Computed values

| Crystal | Case | Functional | Remark | Result |
|---|---|---|---|---|
| aqueous oxidation of the Si-H bond of SiH2(CH3)-H (a cluster model of hydrogen-rich SiC or SiCO) by H2O2 | 3 additional explicit water molecules, 1 M etchant, stepwise oxidation, alternative to the lowest pathway found | ωB97M-V/SMD//B3LYP-D4 | this method missed its lab check | activation free energy at 25 °C (largest rise from the reactants or any earlier minimum) 145.8 kJ/mol |
| Si-Si bond of SiF2-Si on an edge of an H-terminated ten-atom silicon cluster (a (100) surface model), oxidized by H2O2 in the presence of HCl in water | cluster + 3 explicit waters, 1 mol dm⁻³ etchant as a preassociated complex, competing non-lowest path, single-step oxidation | ωB97M-V/C-PCM//B3LYP-D4 | this method missed its lab check | activation free energy at 25 °C (largest rise from the reactants or any earlier minimum) 98.3 kJ/mol |
| aqueous Si-O bond cleavage by the HF + H3O⁺ pair in the silylated oxide or low-k film cluster model Si(C2H5)(CH3)2-OSiH3 | adduct-free direct pathway, 1 M etchant as a preformed complex, 3 added explicit waters | r²SCAN-D4/SMD//B3LYP-D4 | this method missed its lab check | activation free energy at 25 °C (largest rise from the reactants or any earlier minimum) 86.1 kJ/mol; lg(k/s⁻¹) per bond from Eyring theory at 25 °C and c(preassociated etchant) = 1 mol/L -2.3 |
| Si–N bond scission by aqueous HF/H3PO4 in the SiN_x model cluster Si(NH2)F2-N(SiH3)2 | microsolvated by 3 additional H2O, c(preassociated etchant) = 1 mol/L, associative path | LC-ωPBE-D3(BJ)/SMD//B3LYP-D4 | this method missed its lab check; another of the molecules may react from a side branch more easily; rough, as its top isn't a saddle; ωB97M-V's Si-N barriers are far below those from measured etch rates | activation free energy at 25 °C (largest rise from the reactants or any earlier minimum) 29.0 kJ/mol; lg(k/s⁻¹) per bond from Eyring theory at 25 °C and c(preassociated etchant) = 1 mol/L 7.7 |
| Si–O bond cleavage in Si(OSiH3)(OH)F-OSiH3 (SiO2 cluster model) by HF with HCl in aqueous solution | microsolvated by 3 additional H2O, c(preassociated etchant) = 1 mol/L, associative path | ωB97M-V/C-PCM//B3LYP-D4 | this method missed its lab check | activation free energy at 25 °C (largest rise from the reactants or any earlier minimum) 59.0 kJ/mol; lg(k/s⁻¹) per bond from Eyring theory at 25 °C and c(preassociated etchant) = 1 mol/L 2.5 |
| aqueous reaction Si(OH)3-OH + H3PO4 (Si-O bond cleavage) | no added explicit waters, c(etchant) = 1 mol dm⁻³, via an associative pathway | r²SCAN-D4/SMD//B3LYP-D4 | this method missed its lab check | activation free energy at 25 °C (largest rise from the reactants or any earlier minimum) 52.4 kJ/mol; log10(k_Eyring/s⁻¹) per bond at 25 °C with 1 mol/L etchant 3.6 |
| the aqueous cleavage of the Si-Si bond of SiF3-SiH2SiH3 (a cluster model of silicon) by water | 3 further explicit waters, in pure water, associative path | LC-ωPBE-D3(BJ)/SMD//B3LYP-D4 | this method missed its lab check | activation free energy at 25 °C (largest rise from the reactants or any earlier minimum) 100.8 kJ/mol; log₁₀(k_TST/s⁻¹) per bond (pure H₂O, 25 °C) -4.9 |
| Si-Si bond oxidation in an aqueous medium with HO2⁻ as the oxidant (silicon represented by a SiF3-SiH2OH cluster) | extra explicit H2O: 3, etchant: 1 mol/L, reaction type: multistep oxidation | DLPNO-CCSD(T)/CBS//B3LYP-D4 plus ωB97M-V/SMD solvation | this method missed its lab check | Δ‡G at 25 °C (greatest increase from the reactants or any preceding local minimum, counting those off the path) 66.1 kJ/mol; log10(k_Eyring/s⁻¹) per bond at 25 °C with 1 mol/L etchant 1.2 |